At the r²SCAN level, cleavage along the (111) plane of Cu (Fm-3m) (fracture between adjacent planes of atoms initially 2.06 Å apart) shows an unrelaxed separation energy at an opening displacement of 1.4 Å of 2.325 J/m^2, an unrelaxed separation energy at an opening displacement of 1.9 Å of 2.722 J/m^2, an unrelaxed separation energy at an opening displacement of 2.6 Å of 2.996 J/m^2, an unrelaxed separation energy at an opening displacement of 3.6 Å of 3.117 J/m^2 and an unrelaxed cleavage energy at full separation of 3.150 J/m^2.

According to HSE06 on r2SCAN geometries, an O atom (bonded to 3 Ga; 3.66 Å from the defect) at an O vacancy (charge 0; the missing O was bonded to 3 Ga; nearest metals Ga at 1.6 Å, Ga at 1.6 Å, Ga at 3.0 Å, Ga at 3.1 Å and Ga at 3.8 Å) in Ga2O3 in the amorphous phase (remark: such values missed their lab check; a learned potential made the glass) has a ¹⁷O quadrupole coupling C_Q (eQV_zz/h) of 4.06 MHz.

According to a collision-limit estimate on CCSD(T)//PBE0-D3(BJ), the gas-phase reaction SnMe3(nPr) → SnMe3 + nPr (remark: not checked against measurements) has a log10 of the upper-bound first-order rate constant (s⁻¹) in the high-pressure limit at 200 °C of -11.6, a log10 of the upper-bound first-order rate constant (s⁻¹) in the high-pressure limit at 300 °C of -6.1 and a log10 of the upper-bound first-order rate constant (s⁻¹) in the high-pressure limit at 400 °C of -2.3.

According to rev-vdW-DF2, B_Se point defect in suspended monolayer InSe (remark: such values missed their lab check) has an E(0/-) - E_VBM of 0.96 eV, an E_CBM - E(0/-) of 0.50 eV and a (0/-1) charge transition level relative to the vacuum level of -5.19 eV.

According to CCSD(T)//ωB97X-D3(BJ), the dissociative attachment process e + AsHCl2 → Cl⁻ + AsHCl in the gas phase (remark: not checked against measurements) has a thermodynamic energy threshold E_thr at 0 K of -0.41 eV.

According to r²SCAN, a Pb-on-In substitution in ZnInGaO4 (R3m) (remark: this charge state isn't settled) has a Bader charge on Pb for defect charge state q = +1 of 2.14 e and a Bader charge on Pb for defect charge state q = -1 of 1.38 e.

According to HSE06//r2SCAN+rVV10, hydroxylated monoclinic HfO2(001), with 7.6 bridging OH per nm², after replacing 5.7 OH per nm² by Br (1.05 nm^2 surface supercell) has a valence band maximum of the slab's upper half relative to vacuum of -7.69 eV and a local LUMO energy in the slab's upper half (vacuum level as zero) of -3.40 eV.

At the PBE0-D3(BJ)//ωB97X-D3(BJ) level, the gas-phase dissociative ionization e⁻ + Cu(acac)(NH3) → Cu(NH3) + acac⁺ (rearranged) + 2 e⁻ (acac: acetylacetonato) (remark: not checked against measurements) shows a thermodynamic energy threshold E_thr at 0 K of 12.28 eV.